Simulation summary

[r²SCAN+SOC] Ta2Au (Fmmm), Zr substituting for Ta, 5.56% Zr: density of states within about 0.4 eV of the Fermi level = 0.646 states/eV per atom